First-principles data

Formula & Space group & Case & Theory & Result \\
\hline
BaBiCuSe$_3$ & P2$_1$/m & - & DFT-PBEsol & formation energy -0.90 eV/atom \\
HfN$_2$Sc & P4/mmm & bismuth-for-hafnium substitution (BiHf), 1 of 8 replaced & rMS-RPBEl & DOS near E$_F$ (about ±0.4 eV) 0.208 states/eV per atom \\